First-principles data

Compound & System & Theory & Remark & Vacuum level step across the film (positive-polarization side minus negative-polarization side) [eV] \\
\hline
isolated slab with 5 metal-atom layers built from bulk ferroelectric Pca21 ZrO$_{2}$ in the (101) orientation & bulk polarization along c, pristine surfaces & r²SCAN+rVV10 & not checked against measurements; it may have no barrier to the lower form; only metastable & -1.39 \\
a free-standing (101) film of 8 cation layers cut from polar orthorhombic (Pca21) Hf0.5Zr0.5O2 & polar axis c, Hf and Zr in alternate planes, bare & LDA on r²SCAN+rVV10 geometries & not checked against measurements; it may have no barrier to the lower form; only metastable & -1.95 \\